Calculated properties

SevenNet-0 (machine-learned potential) predicts that Zr2SiN4 [Cc, #9] has a volume per atom of 12.3 Å3/atom. DFT-LDA predicts that ordered Cd0.5Mg0.5S0.5Se0.5 [Pmm2, #25] has a volume per atom of 24.6 Å3/atom.